First-principles data

r²SCAN predicts that an isolated [001] wire in vacuum, 0.78 nm in diameter, of intermetallic TiAl [P4/mmm] (indices of the four-atom cell, 12 atoms per repeat, as Al6Ti6) (remark: magnetic here, unlike the bulk, perhaps spuriously) has an average bond length change upon relaxation from the ideal cut of -2.7 % and a greatest width of the nanowire between atomic centres of 6.1 Å.
scalar-relativistic MP2 gives the beryllium–neon neutral-atom pair in isolation (lowest electronic state found, relative to the separate atoms) (remark: not checked against measurements) an interatomic potential at 0.25 Å of 639.0 eV, an interatomic potential at 0.3 Å of 440.3 eV, an interatomic potential at 0.35 Å of 323.0 eV, an interatomic potential at 0.4 Å of 248.8 eV, an interatomic potential at 0.45 Å of 192.3 eV and an interatomic potential at 0.5 Å of 145.7 eV.
r2SCAN ΔSCF on r2SCAN+rVV10 geometries gives a Cl atom (bonded to Zr; one of 4 alike) of intact adsorbed ZrCl4 on Si(100)-2×1 surface saturated with H–Si–Si–OH dimers, all oriented the same way within a row (coverage 0.85 per nm²) (remark: not checked against measurements) a ΔEB(Cl 2p3/2) relative to Zr-bonded Cl in ZrCl4 gas of -3.27 eV, an initial-state Cl 2p3/2 chemical shift referenced to Zr-bonded Cl in the free ZrCl4 molecule of -1.62 eV and a core-hole screening part of the Cl 2p3/2 CLS relative to Cl bonded to Zr in an isolated ZrCl4 molecule of -1.65 eV.
ωB97X-D3(BJ) gives gaseous AlF3(NCMe)⁺ (doublet, cation of: (acetonitrile)trifluoroaluminium) a highest Hirshfeld atomic spin density on any F atom of 0.50 and a Hirshfeld spin population on the acetonitrile ligand of 0.00.
PBE0-D3(BJ) on r2SCAN+rVV10 geometries predicts that one N2 molecule in AlN in the amorphous state (at one cell's lowest site, centred 2.11 Å from the nearest atom of the undisturbed glass, closest contact N to Al 1.90 Å) (remark: not checked against measurements; a learned potential made the glass; for the intact gas, which may also react with the glass; the gas is partly an ion, which semilocal DFT favours) has an incorporation energy relative to the isolated gas species (negative if bound) of 2.70 eV.
CCSD(T)//ωB97X-D3(BJ) gives the reaction of Al(CH3)3 with SiH4 to form Al(SiH3)(CH3)2 and CH4 in the gas phase (remark: not checked against measurements) a ΔH of reaction at 298 K of -2.9 kJ/mol.
ωB97M-V//PBE0-D3(BJ) gives the gas-phase reaction Si(NH2)(OMe)3 → Si(OMe)3 + NH2 (remark: not checked against measurements) a bond dissociation enthalpy (BDE) at 298 K of 490.8 kJ/mol, a Gibbs energy change on reaction at 298 K and 1 bar of 442 kJ/mol, a Gibbs energy change on reaction at 500 K and 1 bar of 410 kJ/mol and a Gibbs energy change on reaction at 700 K and 1 bar of 378 kJ/mol.
PBEsol predicts that Al,Ga-codoped polar orthorhombic (Pca2_1) ZrO2 with Al on 3.12% and Ga on 3.12% of the cation sites and compensating vacancies on 1.56% of the O sites (stress-free, one quasi-random Zr30AlGaO63 cell, uniform polarization reversal with the polar and spacer layers swapping roles) (remark: the same calculation in r2SCAN+rVV10 missed its lab check; real films switch at far lower fields) has an Ec,int from the path's maximum slope, forward direction of 5.5 MV/cm and an ideal coercive field from the steepest point of the switching energy profile, backward of 3.5 MV/cm.
HSE06 on r2SCAN geometries gives Nb-doped β-Ga2O3 (C2/m, 4.17% of Ga sites substituted, 1.6×10²¹ cm⁻³) (periodic array of neutral dopants, site beside 6 O, at the undoped r2SCAN lattice, site symmetry m, no spin-orbit coupling) (remark: not checked against measurements; dopant states pin the Fermi level, so the carrier count is an estimate) a height of the Fermi level above the conduction band bottom of 0.198 eV.
ωB97X-D3(BJ) gives the gas-phase protolysis Ir(acac)3 + HCl → Ir(acac)2Cl + Hacac (Hacac: acetylacetone (enol), acac: acetylacetonate) a r_Ir–Cl (new bond in product 1) of 2.24 Å, a Mayer bond order between the newly bonded Ir and Cl atoms in the first product of 1.01, a charge on Ir in the first product from Hirshfeld population analysis of 0.38 e, a newly formed H–O bond distance in product 2 of 1.01 Å and a Mayer bond order of the second product's new hydrogen–oxygen bond of 0.86.
r2SCAN+rVV10 gives a free-standing (-101) film of 8 cation layers cut from monoclinic (P21/c) Hf0.5Zr0.5O2 (Hf and Zr in alternate planes, with 1 × (O replaced by NH) on each face per 35 Å² cell) (remark: not checked against measurements) an avg. bond length (cation layer no. 1 from the surface, top/bottom avg.) of 2.098 Å, an avg. bond length (cation layer no. 2 from the surface, top/bottom avg.) of 2.132 Å, an avg. bond length (cation layer no. 3 from the surface, top/bottom avg.) of 2.138 Å and an avg. bond length (cation layer no. 4 from the surface, top/bottom avg.) of 2.135 Å.
LAK on r2SCAN geometries gives rhombohedral (R3m) InGaZnO4 in which 6.25% of the Zn is replaced by Lu ([Lu] = 7.7×10²⁰ cm⁻³) (crystal with Ga and Zn in separate layers, periodic array of neutral dopants, at the undoped r2SCAN lattice, no spin-orbit coupling) (remark: not checked against measurements) a height of the Fermi level above the conduction band bottom of 0.959 eV.
LAK on r2SCAN geometries predicts that an O atom (bonded to 2 In and 1 Zn; 3.00 Å from the defect) at interstitial H (charge -1; as a hydroxyl; nearest metals Zn at 2.4 Å, Zn at 2.4 Å, Zn at 2.5 Å, In at 2.7 Å and Ga at 2.8 Å) in amorphous InGaZnO4 (remark: such values missed their lab check; a learned potential made the glass; metals trap two of the electrons, and in HSE06 such forms are almost never as stable as charge +1; includes a lasting rearrangement of the glass) has a ¹⁷O quadrupolar coupling constant C_Q of 4.47 MHz.
r2SCAN+rVV10 gives the band of the O-H stretch of OH bonded to Si (2 modes per cell) at the reacting site before the step O-H* + Ru(EtCp)(dmpd) → O-Ru(EtCp)* + Hdmpd (dmpd = 2,4-dimethylpentadienyl) on α-cristobalite SiO2(101) surface with 4.9 single silanol groups per nm² (1.6 nm² cell) (remark: not checked against measurements) an IR intensity per cell with the field normal to the surface of 8.9 km/mol.
r2SCAN-D4//ωB97X-D3(BJ) predicts that the gas-phase dissociative ionization e⁻ + RuCp(CO) → RuCp⁺ + CO + 2 e⁻ (remark: not checked against measurements) has a thermochemical threshold at 0 K of 8.54 eV.
B3LYP-D4/C-PCM predicts that the aqueous reaction between HF and SiF3-H that breaks the Si–H bond (3 further explicit waters, etchant at 1 mol/L, associative path) (remark: this method missed its lab check) has an increase in Gibbs energy at 25 °C across the pair of points setting the barrier in ωB97M-V of 59.3 kJ/mol.